Computed values

Within HSE06@PBE, MgZnF4 (space group Cmmm) (+1.5% shear strain between [010] and [001]) is found to have a computed band gap of 7.31 eV.